Q: What does HSE06+BSE give for monoclinic benzene (C$_6$H$_6$) (under biaxial strain of +1.5% in the (001) plane)?
A: The E$_b$ (lowest direct exciton) is 2.216 eV and the n(589 nm) with excitonic effects is 1.875.

Q: What does DFT (PBEsol) give for CuAgSb$_2$O$_4$ [#31] (remark: doubtful: the gap is so narrow that the bands may be inverted)?
A: The hole effective mass m$_h$* harmonically averaged over directions is 3.092 m₀.

Q: What does vdW-DF3-opt2 give for NbRuFeIn [#216]?
A: The min. optical phonon freq. at Γ (imag. as negative) is 169.7 cm-1.

Q: What does hybrid DFT (HSE06) give for Mn$_2$CoPt$_2$Ni [#99] (remark: not the ground state; doubtful: the cell isn't fully relaxed)?
A: The D(E) averaged from about 0.2 eV below to about 0.2 eV above E$_F$ is 0.198 states/eV per atom, the spin polarization near E$_F$ is 29.26 % and the maximum spin magnetic moment on a single atom is 4.358 μ_B.

Task: estimate the mBEEF result for AlCoSe$_3$ [#36] (remark: doubtful: it includes the strain energy of another functional's geometry).
Answer: enthalpy of formation -0.50 eV/atom

Task: estimate the DFT (LDA) result for Ta2Sn3S3Se7 [P3m1].
Answer: D(E) averaged from about 0.4 eV below to about 0.4 eV above E$_F$ 0.314 states/eV per atom

Task: estimate the DFT (r2SCAN) result for Ni$_3$AgIn$_5$ [#119].
Answer: enthalpy of formation -0.09 eV/atom

Task: estimate the DFT (LDA) result for Pb$_2$HgO$_2$Cl$_2$ [#12].
Answer: photon energy at which the absorption coefficient reaches 10 μm⁻¹ 3.064 eV, R(589 nm) 21.06 %, index of refraction at 589 nm 2.696, k at 589 nm 0.002, index of refraction at 193 nm 2.319 and k at 193 nm 1.642

Q: What does mBEEF give for Zr$_5$TaSi$_4$ [#83]?
A: The R(589 nm) is 49.47 %, the index of refraction at 589 nm is 3.264, the k at 589 nm is 2.767, the index of refraction at 193 nm is 2.161 and the k at 193 nm is 2.429.

Q: What does hybrid DFT (HSE06) give for Si$_3$C$_2$Sn [#156] (P = 12 GPa)?
A: The D(E) averaged from about 0.4 eV below to about 0.4 eV above E$_F$ is 0.095 states/eV per atom.

Task: estimate the DFT (PBEsol) result for anti-CdI2-type Ti$_2$O (under uniaxial strain of +1% in the [0001] direction).
Answer: V/N 12.0 Å^3/atom

Task: estimate the HISS+SOC result for NbW7 [P4/mmm].
Answer: theoretical bandgap 0.00 eV

Task: estimate the hybrid DFT (HSE06) result for Sr$_2$Ca$_2$Sb$_2$S [#139].
Answer: a-axis lattice constant 5.190 angstrom, c-axis length 17.16 angstrom, calculated density 3.815 g/cm3 and mean NN distance 2.922 angstrom

Q: What does DFT (PBEsol) give for AlPSSe$_3$ [#1]?
A: The hole effective mass m$_h$* harmonically averaged over directions is 0.715 m₀.

Q: What does hybrid DFT (HSE06) give for FeSeO [#14] (P = 15 GPa)?
A: The a-axis lattice constant is 5.196 angstrom, the b-axis lattice constant is 5.092 angstrom, the c-axis length is 5.210 angstrom, the calculated density is 7.491 g/cm3, the mean NN distance is 1.884 angstrom and the shortest O–neighbor distance in the first coordination shell is 1.831 angstrom.

Task: estimate the DFT (PBEsol) result for Ta$_2$OsIr$_2$NiZn$_2$ [#21] (P = 15 GPa).
Answer: V/N 13.6 Å^3/atom

Q: What does TASK give for CaGe$_2$S$_3$ [#139]?
A: The theoretical bandgap is 0.92 eV.

Q: What does BLYP give for AgAlClBr$_3$ [#1] (remark: doubtful: it includes the strain energy of another functional's geometry)?
A: The enthalpy of formation is -1.12 eV/atom.

Task: estimate the DD-RSH-CAM result for Cs$_4$BiSbO$_5$ [#8].
Answer: theoretical bandgap 5.06 eV

Q: What does DFT (PBEsol) give for Hf$_2$Zr$_6$ON [#225] (under uniaxial strain of -0.5% in the [110] direction)?
A: The D(E) averaged from about 0.2 eV below to about 0.2 eV above E$_F$ is 0.763 states/eV per atom, the E$_{strain}$ is 0.321 meV per atom and the applied uniaxial stress (σ > 0 for tension) is -1.025 GPa.

Task: estimate the MACE-MPA-0 (machine-learned potential) result for V$_4$MnIr$_5$ [#123].
Answer: elastic stiffness constant C$_{44}$ 115.1 GPa, VRH Poisson's ratio 0.290, polycrystalline P-wave velocity 5.099 km/s, transverse elastic wave velocity in the polycrystal 2.773 km/s and Debye temperature from elastic constants 383.3 K

Q: What does SCAN+rVV10 give for FeGe$_2$ [#136]?
A: The enthalpy of formation is 0.02 eV/atom.

Task: estimate the MACE-MPA-0 (machine-learned potential) result for RuIrCo$_6$ [#25] (remark: without LO-TO splitting).
Answer: highest phonon wavenumber at q = 0 (without LO–TO splitting) 245 cm-1

Q: What does MN12-SX give for 1T-HfSe$_2$ [#164] (under uniaxial strain of +1.5% in the [0001] direction)?
A: The electron effective mass is 0.52 m₀.